Relaxed structures from a DFT study of C at the coincidence interface of W(001) with TiN(001)

They can include metastable forms and reference structures, such as a clean host or a free molecule. Learned potentials proposed many of the starting structures, and made any amorphous part.

A periodic cell (CN36Ti36W71), relaxed in r2SCAN with the first 26 atoms held:
144
Lattice="6.3378 6.3378 0 -6.3378 6.3378 0 -0.3245 -0.1591 23.2528" pbc="T T T"
N -2.118 2.062 18.87
N -2.119 6.201 18.91
Ti 0.068 2.067 19.05
Ti -2.116 4.141 18.964
Ti 2.026 4.206 18.97
Ti -4.272 6.193 19.004
Ti 0.036 6.19 19.003
Ti 2.041 8.398 19.037
Ti 0.068 10.536 18.996
N -4.201 4.13 19.093
N -0.037 4.132 19.072
Ti 4.22 6.175 19.131
N -6.37 6.317 19.1
N 2.133 6.314 19.102
N -4.193 8.297 19.132
N -0.04 8.288 19.119
Ti -2.117 8.389 19.137
N -2.12 10.441 19.359
W -0.519 0.673 21.23
W -3.765 3.986 21.232
W -0.496 3.985 21.228
W 2.596 7.008 21.234
W -3.68 7.329 21.275
W -0.574 7.338 21.261
W 2.849 3.907 21.353
W -0.785 10.265 21.368
W -0.22 0.974 1.118
W -3.383 4.135 1.108
W -0.235 4.134 1.107
W 2.931 4.139 1.143
W -3.403 7.287 1.13
W -0.213 7.287 1.125
W 2.94 7.314 1.12
W -0.212 10.477 1.147
W 1.354 2.547 2.686
W -1.81 2.553 2.665
W -4.976 5.717 2.69
W -1.81 5.713 2.669
W 1.358 5.719 2.685
W 4.528 5.725 2.711
W -1.81 8.886 2.726
W 1.365 8.887 2.689
W -0.227 0.963 4.264
W -3.395 4.133 4.262
W -0.226 4.134 4.265
W 2.944 4.133 4.282
W -3.396 7.301 4.275
W -0.225 7.305 4.266
W 2.943 7.304 4.273
W -0.226 10.472 4.288
W -1.81 2.543 5.826
W 1.363 2.545 5.837
W -1.81 5.725 5.825
W 1.362 5.723 5.836
W -4.983 5.718 5.855
W 4.525 5.714 5.886
W -1.812 8.893 5.891
W 1.355 8.887 5.854
W -0.233 0.961 7.401
W -3.382 4.134 7.405
W -0.23 4.134 7.412
W 2.927 4.134 7.437
W -3.397 7.299 7.423
W -0.233 7.306 7.401
W 2.942 7.306 7.424
W -0.219 10.47 7.447
W 1.324 2.534 8.991
W -1.787 2.557 8.974
W -4.966 5.727 9.011
W -1.788 5.712 8.971
W 1.322 5.734 8.99
W 1.372 8.88 9.011
W 4.523 5.732 9.097
W -1.815 8.874 9.1
W -0.251 1.171 10.54
W -3.106 4.136 10.528
W -0.253 7.093 10.542
W -3.439 7.177 10.541
W 2.902 7.428 10.541
W 2.502 4.137 10.641
C -1.893 10.47 10.557
W 0.083 10.472 10.652
N -2.189 4.133 12.511
N -0.049 1.968 12.565
Ti -0.067 4.133 12.605
N -0.049 6.298 12.568
Ti -2.108 2.057 12.673
N 2.095 4.132 12.666
Ti -2.109 6.21 12.68
Ti 2.032 6.21 12.728
N -4.186 6.313 12.704
N 2.151 8.293 12.704
Ti -4.308 8.392 12.725
Ti -2.029 10.468 12.736
Ti -4.272 4.132 12.846
Ti -6.295 6.192 12.823
N 4.243 6.195 12.822
N -2.094 8.406 12.828
Ti 0.047 8.409 12.82
N 0.037 10.469 12.774
Ti -2.124 4.132 14.733
N -0.015 4.133 14.706
N -2.112 2.028 14.787
Ti -0.018 2.015 14.751
Ti 2.107 4.133 14.791
N -2.112 6.238 14.792
N 2.098 6.235 14.831
Ti -4.185 6.288 14.819
Ti -0.019 6.25 14.763
Ti 4.192 6.272 14.794
Ti -2.146 8.335 14.8
Ti 2.153 8.317 14.812
N -4.241 8.37 14.836
N -4.226 4.134 14.854
N -6.342 6.252 14.863
N -0.004 8.355 14.864
N -2.121 10.471 14.88
Ti -0.02 10.469 14.874
N 0.006 2.028 16.915
Ti -4.213 4.12 16.92
N -2.113 4.134 16.882
Ti -0.021 4.119 16.875
N 2.104 4.133 16.918
N -0.004 6.243 16.903
N -4.23 6.252 16.926
N 2.097 8.356 16.935
Ti -2.106 1.985 16.964
N 4.222 6.225 16.975
Ti -6.373 6.283 16.967
Ti -2.112 6.295 16.953
Ti 2.135 6.266 16.969
Ti -0.044 8.345 16.983
Ti -4.2 8.363 16.99
N -2.118 8.378 16.986
Ti -2.125 10.461 17.03
N -0.011 10.47 16.959
W -2.131 2.383 22.714
W -5.29 5.551 22.746
W -2.13 5.564 22.717
W 1.025 5.551 22.741
W 1.019 2.394 22.758
W 4.202 5.59 22.835
W 1.054 8.734 22.759
W -2.132 8.702 22.897

A slab (CN36Ti36W71), relaxed in r2SCAN with the first 26 atoms held:
144
Lattice="6.3378 6.3378 0 -6.3378 6.3378 0 0 0 34.14" pbc="T T F"
N 4.22 8.4 12.74
Ti -2.116 4.141 12.835
Ti 2.026 4.206 12.84
N -2.119 6.201 12.781
Ti 0.068 2.067 12.921
N -0.037 4.132 12.942
Ti -4.272 6.193 12.874
Ti 0.036 6.19 12.873
Ti 2.041 8.398 12.907
Ti 0.068 10.536 12.866
Ti 4.22 6.175 13.001
N 2.133 6.314 12.973
N 6.306 6.317 12.971
N -4.193 8.297 13.003
N -0.04 8.288 12.989
Ti -2.117 8.389 13.007
N 2.137 10.468 12.963
N -2.12 10.441 13.229
W -0.519 0.673 15.1
W -3.765 3.986 15.102
W -0.496 3.985 15.098
W 2.596 7.008 15.104
W -3.68 7.329 15.145
W -0.574 7.338 15.132
W 2.849 3.907 15.223
W -0.785 10.265 15.238
N -0.006 2.019 6.5
N -2.118 4.13 6.495
N 2.115 4.129 6.529
N -4.228 6.247 6.506
N -0.008 6.248 6.504
N 4.22 6.244 6.501
N -2.118 8.356 6.508
N 2.109 8.357 6.502
N -0.013 10.467 6.53
Ti 4.22 8.357 6.644
Ti -0.005 4.13 6.667
Ti -2.119 6.245 6.652
Ti 2.112 6.244 6.678
Ti -4.227 8.356 6.68
Ti -0.009 8.356 6.681
Ti -2.117 10.47 6.691
Ti 2.108 10.469 6.669
Ti -0.009 12.583 6.679
N -2.118 6.246 8.644
N 4.22 8.356 8.639
Ti 0.002 2.018 8.665
Ti -2.118 4.134 8.656
N -0.006 4.13 8.655
Ti 2.105 4.136 8.713
Ti -4.238 6.241 8.677
Ti 0.003 6.241 8.674
N 2.113 6.247 8.68
Ti 4.221 6.242 8.659
N -4.227 8.359 8.685
Ti -2.118 8.358 8.667
N -0.009 8.359 8.684
Ti 2.101 8.357 8.668
N -2.117 10.47 8.699
Ti -0.002 10.474 8.714
N 2.107 10.468 8.658
N -0.01 12.584 8.683
Ti -0.018 4.121 10.746
N 0.006 2.024 10.804
N -2.119 4.133 10.767
N 2.114 4.133 10.808
N -4.233 6.245 10.794
N -0.003 6.246 10.791
N 4.22 6.23 10.835
Ti -2.118 6.288 10.802
Ti 2.136 6.277 10.796
Ti -4.198 8.348 10.82
Ti -0.041 8.347 10.816
Ti 4.224 8.325 10.817
N -2.118 8.374 10.847
N 2.097 8.361 10.803
Ti -2.116 10.46 10.844
N -0.012 10.47 10.82
Ti 2.116 10.46 10.755
Ti -0.034 12.614 10.801
W -2.131 2.386 16.594
W 1.019 2.395 16.637
W -5.286 5.553 16.622
W -2.129 5.564 16.6
W 1.024 5.552 16.62
W 1.055 8.735 16.639
W 4.203 5.591 16.713
W -2.13 8.705 16.777
W -3.706 3.977 18.246
W -0.557 3.977 18.247
W -0.543 0.816 18.256
W 2.607 3.982 18.278
W -3.724 7.129 18.268
W -0.536 7.13 18.261
W 2.616 7.155 18.26
W -0.534 10.318 18.284
W -2.132 2.396 19.81
W 1.03 2.39 19.832
W -5.298 5.559 19.825
W -2.132 5.554 19.82
W 1.036 5.562 19.834
W 4.207 5.568 19.849
W 1.044 8.729 19.833
W -2.131 8.727 19.861
W -0.549 0.81 21.412
W -3.714 3.973 21.411
W -0.545 3.978 21.423
W 2.622 3.977 21.42
W -3.716 7.144 21.425
W -0.545 7.143 21.415
W 2.621 7.146 21.427
W -0.549 10.312 21.421
W -2.127 2.395 22.989
W 1.035 2.399 23.003
W -5.303 5.557 22.981
W -2.123 5.558 23
W 1.034 5.558 23.018
W 4.195 5.561 23.014
W -2.135 8.725 23.012
W 1.039 8.718 23.009
W -0.564 0.829 24.559
W -3.694 3.959 24.559
W -0.528 3.996 24.617
W 2.603 3.978 24.566
W -0.543 7.125 24.564
W 2.62 7.144 24.615
W -3.699 7.16 24.579
W -0.569 10.291 24.554
W -5.304 5.557 26.023
W -2.099 2.425 26.17
W 1.052 2.384 26.199
W 4.178 5.549 26.209
W -2.137 5.577 26.2
W -2.134 8.725 26.198
W 1.025 8.702 26.207
W 1.039 5.563 26.251
W 2.663 3.893 27.589
W -0.625 7.185 27.59
W -0.405 10.455 27.634
W -0.538 0.63 27.652
W -3.891 3.986 27.653
W -3.859 7.004 27.666
W 2.834 7.361 27.66
C -5.296 5.564 28.26

A slab (CN36Ti36W71), relaxed in r2SCAN with the first 26 atoms held:
144
Lattice="6.3378 6.3378 0 -6.3378 6.3378 0 0 0 34.14" pbc="T T F"
N 4.22 8.4 12.74
Ti -2.116 4.141 12.835
Ti 2.026 4.206 12.84
N -2.119 6.201 12.781
Ti 0.068 2.067 12.921
N -0.037 4.132 12.942
Ti -4.272 6.193 12.874
Ti 0.036 6.19 12.873
Ti 2.041 8.398 12.907
Ti 0.068 10.536 12.866
Ti 4.22 6.175 13.001
N 2.133 6.314 12.973
N 6.306 6.317 12.971
N -4.193 8.297 13.003
N -0.04 8.288 12.989
Ti -2.117 8.389 13.007
N 2.137 10.468 12.963
N -2.12 10.441 13.229
W -0.519 0.673 15.1
W -3.765 3.986 15.102
W -0.496 3.985 15.098
W 2.596 7.008 15.104
W -3.68 7.329 15.145
W -0.574 7.338 15.132
W 2.849 3.907 15.223
W -0.785 10.265 15.238
N -0.006 2.019 6.5
N -2.118 4.13 6.495
N 2.115 4.128 6.529
N -4.228 6.247 6.506
N -0.008 6.248 6.504
N 4.22 6.244 6.5
N -2.118 8.356 6.508
N 2.109 8.356 6.502
N -0.012 10.466 6.529
Ti 4.22 8.356 6.644
Ti -0.005 4.129 6.667
Ti -2.119 6.244 6.652
Ti 2.112 6.244 6.678
Ti -4.227 8.355 6.68
Ti -0.008 8.356 6.681
Ti -2.117 10.469 6.691
Ti 2.108 10.468 6.669
Ti -0.009 12.582 6.679
N -2.118 6.246 8.645
N 4.22 8.355 8.639
Ti 0.002 2.017 8.665
Ti -2.119 4.134 8.656
N -0.006 4.129 8.655
Ti 2.105 4.136 8.713
Ti -4.238 6.241 8.677
Ti 0.003 6.241 8.675
N 2.113 6.247 8.68
Ti 4.22 6.242 8.66
N -4.227 8.359 8.685
Ti -2.118 8.358 8.667
N -0.009 8.359 8.684
Ti 2.101 8.356 8.668
N -2.117 10.47 8.699
Ti -0.002 10.474 8.714
N 2.107 10.468 8.659
N -0.01 12.584 8.683
Ti -0.018 4.121 10.746
N 0.007 2.023 10.804
N -2.119 4.132 10.767
N 2.114 4.132 10.808
N -4.233 6.245 10.793
N -0.003 6.245 10.791
N 4.22 6.23 10.835
Ti -2.118 6.288 10.802
Ti 2.136 6.277 10.796
Ti -4.197 8.348 10.82
Ti -0.041 8.347 10.816
Ti 4.224 8.325 10.817
N -2.118 8.373 10.847
N 2.097 8.361 10.803
Ti -2.115 10.46 10.844
N -0.012 10.47 10.819
Ti 2.116 10.46 10.755
Ti -0.033 12.614 10.8
W -2.131 2.385 16.592
W 1.019 2.395 16.637
W -5.286 5.554 16.624
W -2.129 5.564 16.6
W 1.024 5.552 16.617
W 1.055 8.735 16.638
W 4.203 5.591 16.712
W -2.131 8.705 16.777
W -3.706 3.976 18.246
W -0.559 3.975 18.247
W -0.542 0.816 18.256
W 2.607 3.979 18.279
W -3.725 7.128 18.266
W -0.538 7.129 18.263
W 2.616 7.153 18.261
W -0.534 10.318 18.282
W -2.133 2.394 19.808
W 1.03 2.389 19.834
W -5.298 5.559 19.833
W -2.133 5.554 19.821
W 1.034 5.559 19.824
W 4.206 5.566 19.849
W 1.043 8.728 19.833
W -2.132 8.727 19.864
W -0.548 0.805 21.414
W -3.718 3.973 21.412
W -0.55 3.974 21.42
W 2.621 3.975 21.422
W -3.717 7.143 21.423
W -0.546 7.142 21.417
W 2.622 7.146 21.425
W -0.546 10.314 21.419
W -2.133 2.387 22.985
W 1.035 2.388 23.007
W -5.296 5.564 23.011
W -2.134 5.557 23.004
W 1.036 5.559 22.986
W 4.209 5.555 23.011
W -2.135 8.724 23.02
W 1.034 8.731 23.006
W -0.54 0.812 24.57
W 2.62 3.945 24.564
W -3.711 3.982 24.57
W -0.562 3.96 24.581
W -3.709 7.149 24.603
W -0.576 7.14 24.562
W 2.629 7.149 24.595
W -0.54 10.318 24.557
W 1.006 5.527 26.085
W -2.108 2.415 26.154
W 1.052 2.398 26.233
W 4.192 5.543 26.187
W -5.285 5.576 26.207
W -2.122 5.577 26.232
W -2.118 8.744 26.235
W 1.022 8.711 26.182
W -0.678 0.755 27.591
W -3.777 3.844 27.593
W -3.636 7.22 27.605
W -0.491 10.355 27.556
W 2.474 4.159 27.666
W -0.358 6.997 27.666
W 2.712 7.234 27.682
C 1.293 5.815 28.238

A slab (CN36Ti36W71), relaxed in r2SCAN with the first 26 atoms held:
144
Lattice="6.3378 6.3378 0 -6.3378 6.3378 0 0 0 34.14" pbc="T T F"
N 4.22 8.4 12.74
Ti -2.116 4.141 12.835
Ti 2.026 4.206 12.84
N -2.119 6.201 12.781
Ti 0.068 2.067 12.921
N -0.037 4.132 12.942
Ti -4.272 6.193 12.874
Ti 0.036 6.19 12.873
Ti 2.041 8.398 12.907
Ti 0.068 10.536 12.866
Ti 4.22 6.175 13.001
N 2.133 6.314 12.973
N 6.306 6.317 12.971
N -4.193 8.297 13.003
N -0.04 8.288 12.989
Ti -2.117 8.389 13.007
N 2.137 10.468 12.963
N -2.12 10.441 13.229
W -0.519 0.673 15.1
W -3.765 3.986 15.102
W -0.496 3.985 15.098
W 2.596 7.008 15.104
W -3.68 7.329 15.145
W -0.574 7.338 15.132
W 2.849 3.907 15.223
W -0.785 10.265 15.238
C -0.035 10.463 5.448
N -0.007 2.012 6.497
N -2.13 4.131 6.488
N 2.118 4.13 6.522
N -4.224 6.256 6.532
N -0.009 6.255 6.502
N 4.21 6.254 6.53
N -2.128 8.347 6.533
N 2.112 8.349 6.527
Ti -0.017 8.312 6.593
Ti 4.21 8.357 6.65
Ti -2.153 10.467 6.585
Ti 2.141 10.468 6.588
Ti -0.016 12.628 6.597
Ti -0.01 4.13 6.67
Ti -2.131 6.245 6.658
Ti 2.114 6.251 6.681
Ti -4.226 8.349 6.683
N -0.01 10.471 6.775
N -2.124 6.247 8.645
N 4.215 8.354 8.641
N 2.116 10.469 8.647
Ti -0.003 2.034 8.672
Ti -2.111 4.132 8.663
N -0.001 4.133 8.659
Ti 2.11 4.135 8.716
Ti -4.249 6.229 8.685
Ti -0.002 6.232 8.68
N 2.112 6.25 8.677
Ti 4.226 6.232 8.669
N -0.009 8.343 8.668
N -4.227 8.356 8.683
Ti -2.111 8.371 8.676
Ti 2.091 8.37 8.675
N -2.134 10.471 8.682
Ti -0.019 10.468 8.686
N -0.011 12.598 8.667
Ti -0.023 4.12 10.736
N 0.007 2.017 10.804
N -2.124 4.134 10.768
N 2.117 4.134 10.805
N -4.234 6.246 10.795
N 4.219 6.229 10.838
Ti -2.12 6.292 10.801
N -0.003 6.253 10.79
Ti 2.136 6.279 10.79
Ti -4.195 8.347 10.814
Ti 4.222 8.324 10.816
N 2.095 8.361 10.805
N -0.012 10.469 10.805
Ti 2.112 10.459 10.787
Ti -0.036 12.614 10.833
N -2.119 8.375 10.851
Ti -0.045 8.352 10.851
Ti -2.11 10.459 10.895
W -2.131 2.385 16.593
W 1.019 2.395 16.636
W -5.289 5.553 16.624
W -2.129 5.565 16.599
W 1.024 5.552 16.619
W 1.054 8.734 16.638
W 4.201 5.591 16.711
W -2.132 8.705 16.776
W -3.707 3.976 18.247
W -0.558 3.975 18.247
W -0.544 0.816 18.257
W 2.606 3.98 18.278
W -3.726 7.128 18.265
W -0.538 7.128 18.262
W 2.615 7.155 18.26
W -0.534 10.318 18.283
W -2.134 2.394 19.811
W 1.029 2.389 19.831
W -5.299 5.559 19.831
W -2.133 5.553 19.819
W 1.034 5.56 19.833
W 4.206 5.567 19.847
W 1.042 8.728 19.831
W -2.132 8.727 19.864
W -0.55 0.806 21.415
W -3.717 3.973 21.413
W -0.549 3.975 21.421
W 2.62 3.974 21.418
W -3.717 7.143 21.419
W -0.548 7.142 21.412
W 2.62 7.145 21.426
W -0.547 10.313 21.423
W -2.131 2.391 22.988
W 1.031 2.393 22.999
W -5.3 5.56 23
W -2.129 5.553 22.997
W 1.03 5.554 23.007
W 4.201 5.559 23.007
W -2.135 8.725 23.013
W 1.036 8.723 23.002
W -0.554 0.817 24.573
W -3.706 3.969 24.572
W -0.542 3.98 24.613
W 2.599 3.962 24.556
W -0.56 7.12 24.555
W 2.618 7.141 24.598
W -3.699 7.16 24.574
W -0.549 10.311 24.571
W -2.113 2.411 26.148
W -5.272 5.589 26.146
W 1.052 2.392 26.198
W 1.027 5.55 26.218
W 4.17 5.518 26.17
W -2.13 5.575 26.198
W -2.133 8.728 26.214
W 0.996 8.694 26.168
W 2.608 3.945 27.572
W 5.628 6.954 27.63
W -0.574 7.133 27.572
W -3.695 7.161 27.584
W 2.811 7.337 27.644
W 2.43 10.154 27.629
W -0.341 10.518 27.64

A slab (CN36Ti36W71), relaxed in r2SCAN with the first 26 atoms held:
144
Lattice="6.3378 6.3378 0 -6.3378 6.3378 0 0 0 34.14" pbc="T T F"
N 4.22 8.4 12.74
Ti -2.116 4.141 12.835
Ti 2.026 4.206 12.84
N -2.119 6.201 12.781
Ti 0.068 2.067 12.921
N -0.037 4.132 12.942
Ti -4.272 6.193 12.874
Ti 0.036 6.19 12.873
Ti 2.041 8.398 12.907
Ti 0.068 10.536 12.866
Ti 4.22 6.175 13.001
N 2.133 6.314 12.973
N 6.306 6.317 12.971
N -4.193 8.297 13.003
N -0.04 8.288 12.989
Ti -2.117 8.389 13.007
N 2.137 10.468 12.963
N -2.12 10.441 13.229
W -0.519 0.673 15.1
W -3.765 3.986 15.102
W -0.496 3.985 15.098
W 2.596 7.008 15.104
W -3.68 7.329 15.145
W -0.574 7.338 15.132
W 2.849 3.907 15.223
W -0.785 10.265 15.238
N -0.006 2.019 6.5
N -2.118 4.131 6.495
N 2.115 4.129 6.528
N -4.228 6.248 6.506
N -0.008 6.249 6.504
N 4.22 6.244 6.501
N -2.118 8.357 6.508
N 2.108 8.357 6.502
N -0.013 10.467 6.529
Ti 4.22 8.357 6.644
Ti -0.006 4.13 6.667
Ti -2.119 6.245 6.652
Ti 2.112 6.245 6.678
Ti -4.227 8.356 6.68
Ti -0.009 8.356 6.681
Ti -2.117 10.47 6.691
Ti 2.108 10.469 6.669
Ti -0.009 12.583 6.679
N -2.118 6.246 8.644
N 4.22 8.356 8.639
Ti 0.002 2.018 8.665
Ti -2.119 4.134 8.656
N -0.006 4.13 8.655
Ti 2.105 4.137 8.713
Ti -4.238 6.241 8.677
Ti 0.003 6.241 8.675
N 2.113 6.247 8.68
Ti 4.22 6.242 8.66
N -4.227 8.359 8.685
Ti -2.118 8.359 8.668
N -0.009 8.36 8.684
Ti 2.1 8.357 8.668
N -2.117 10.47 8.699
Ti -0.002 10.474 8.713
N 2.107 10.468 8.659
N -0.01 12.584 8.683
Ti -0.018 4.121 10.746
N 0.006 2.024 10.804
N -2.119 4.133 10.767
N 2.114 4.133 10.808
N -4.233 6.245 10.793
N -0.003 6.246 10.791
N 4.22 6.23 10.835
Ti -2.118 6.289 10.802
Ti 2.136 6.277 10.795
Ti -4.197 8.348 10.819
Ti -0.041 8.347 10.816
Ti 4.224 8.325 10.817
N -2.118 8.374 10.847
N 2.097 8.361 10.803
Ti -2.116 10.46 10.844
N -0.012 10.47 10.819
Ti 2.116 10.46 10.755
Ti -0.034 12.614 10.8
W -2.132 2.385 16.591
W 1.018 2.395 16.636
W -5.288 5.553 16.624
W -2.13 5.566 16.598
W 1.023 5.552 16.619
W 1.053 8.735 16.638
W 4.201 5.59 16.713
W -2.132 8.707 16.78
W -3.708 3.977 18.243
W -0.559 3.976 18.244
W -0.544 0.815 18.254
W 2.606 3.981 18.279
W -3.726 7.128 18.263
W -0.539 7.13 18.261
W 2.615 7.155 18.26
W -0.537 10.318 18.284
W -2.135 2.394 19.806
W 1.029 2.39 19.829
W -5.301 5.559 19.828
W -2.134 5.555 19.814
W 1.034 5.561 19.83
W 1.04 8.729 19.831
W 4.204 5.567 19.852
W -2.133 8.729 19.87
W -0.551 0.804 21.405
W -3.72 3.973 21.405
W -0.55 3.976 21.412
W 2.618 3.975 21.429
W -3.718 7.143 21.412
W -0.547 7.146 21.409
W 2.621 7.144 21.422
W -0.551 10.312 21.431
W -2.129 2.389 22.975
W 1.035 2.394 22.993
W -5.303 5.558 22.991
W -2.127 5.56 22.984
W 1.035 5.557 23.001
W 4.198 5.554 23.033
W -2.137 8.733 23.043
W 1.034 8.726 23.006
W -0.56 0.807 24.537
W -0.565 7.135 24.544
W -3.7 3.972 24.552
W -0.545 3.981 24.59
W 2.592 3.962 24.604
W 2.626 7.146 24.588
W -3.702 7.151 24.553
W -0.552 10.311 24.604
W -2.102 2.403 26.122
W -5.252 5.604 26.111
W 1.019 2.35 26.171
W 4.175 5.532 26.239
W -2.115 5.582 26.181
W 1.006 5.59 26.183
W 1.01 8.707 26.181
W -2.124 8.713 26.302
W -0.656 0.705 27.603
W -3.781 3.833 27.597
W -3.757 7.098 27.581
W -0.534 7.076 27.572
W 2.784 7.368 27.644
W 2.26 3.955 27.735
C -2.158 10.276 27.831
W -0.201 10.539 27.751
